First-principles data

## α-cristobalite SiO2(101) slab bearing 4.9 single silanols (≡Si-OH) per square nanometer of surface, band of the bend of OH bonded to two Hf (mixed with the motion of the slab's own bonds; the higher in wavenumber of 2 such; one mode per cell) at the reacting site after the step Hf-O-H* + Hf(NMe2)4 → Hf-O-Hf(NMe2)3* + HNMe2 (earlier: HfCl4 binds at O-H and loses Cl as HCl, then H2O replaces the grafted group's Cl with OH, releasing HCl (three times)), A_cell = 1.6 nm²
r²SCAN+rVV10 results
remark: such values missed their lab check in r2SCAN+rVV10; the product may have lower forms; less sure, as it couples to atoms that were held
band position (harmonic approximation): 680 1/cm